{"compound": "Al7BN8", "space_group": "Cm, monoclinic", "system": "silicon interstitial, an ordered alloy", "method": "r²SCAN", "Bader charge on Si for defect charge state q = +2 [e]": 3.00, "Bader charge on Si for defect charge state q = +1 [e]": 2.99, "Bader charge on Si for defect charge state q = -1 [e]": 2.95, "Bader charge on Si for defect charge state q = -2 [e]": 2.94}